DFT results

crystal & symmetry & method & result \\
\hline
SnY3CN & P-3m1 & r2SCAN + spin-orbit coupling & magnetic anisotropy constant 0.016 MJ/m³ \\
Ni2CoMo & I-4m2 & r2SCAN + spin-orbit coupling & magnetic anisotropy constant -0.69 MJ/m³; magnetic anisotropy energy -0.20 meV per magnetic atom \\
IrCoWV & Pmmm & r2SCAN + spin-orbit coupling & magnetic anisotropy constant 1.16 MJ/m³; magnetic anisotropy energy 0.39 meV per magnetic atom \\
MnMgSc2C & P4/mmm & r2SCAN + spin-orbit coupling & magnetic anisotropy constant -0.16 MJ/m³; magnetic anisotropy energy -0.083 meV per magnetic atom \\